| Compound | System | Method | Remark | Result |
|---|---|---|---|---|
| otherwise adsorbate-free GaN(10$\bar{1}$0) surface | reaction NH2* → NH* + H* (decomposition of an adsorbed fragment; the group's H moves to a surface N atom that is three or more bonds from its site, and its N atom bonds to a surface Ga atom that is two bonds from its site) at two bonded surface atoms (Ga-NH2 and N-H), cell cross-section 1.32 nm² parallel to the surface | rev-vdW-DF2//r²SCAN+rVV10 | r2SCAN+rVV10 missed its lab check on barriers | reaction barrier starting from an intermediate, E$_{act}$ 1.45 eV; reverse barrier 1.09 eV |
| amorphous Ga-Zn mixed oxide with a molar Ga-to-Zn ratio of 5:1 | O atom (neighbours Ga at 1.86 Å (which has 4 O), Ga at 1.90 Å (4 O), Ga at 1.97 Å (3 O); 2.76 Å from the defect) at an O vacancy (charge +1; the missing O was bonded to 2 Ga and 1 Zn; nearest metals Ga at 1.8 Å, Zn at 2.0 Å, Ga at 2.7 Å, Ga at 3.2 Å and Ga at 3.7 Å) | HSE06 on r²SCAN geometries | a learned potential made the glass; this form is never the stable one in HSE06 | s-channel spin population in the atom's projector augmented-wave sphere 0.010 electrons; n$_p$↑ − n$_p$↓ within the atomic PAW sphere 0.067 electrons |